Within GGA-PBEsol, MoCsO3 [Pm-3m] is found to have a density ρ of 7.030 g cm⁻³, a mean nearest-neighbour distance of 2.181 Å, a unit-cell edge length a of 4.029 Å and an average distance from the O site to its 2 nearest neighbors of 2.014 Å.
Within LDA, SnGeSi6 [R3m] is found to have a calculated Eg^dir of 0.191 eV.